Simulation summary

| formula | space group | theory | volume per atom [A^3/atom] |
|---|---|---|---|
| CrMo<sub>17</sub>N<sub>36</sub> | #160 | DFT (r2SCAN) | 9 |